Q: What does HSE give for CuInCr4S8 [F-43m]?
A: The calculated band-gap energy is 1.84 eV.

Task: estimate the r2SCAN+rVV10 result for K2MnGeSe4 [I-42m].
Answer: EFG Vzz (Se) 32.9 ×10²¹ V/m² and electric field gradient asymmetry η at the selenium nucleus 0.30